crystal	symmetry	system	functional	result
Bi$_{2}$MnFeO$_{6}$	P4/mmm, no. 123	-	SevenNet-0 (machine-learned potential)	volume 12.2 Å³/atom
AlBNP	P-6m2	-	LAK	theoretical band gap 0.40 eV
ZnGeN2	P-6m2	at 4 GPa	r2SCAN+D3(BJ)	density of states within about 0.2 eV of the Fermi level 0.307 states/eV per atom
LiNiO$_{2}$	C2/m, no. 12	-	SCAN	largest spin moment on one atom 0.905 μB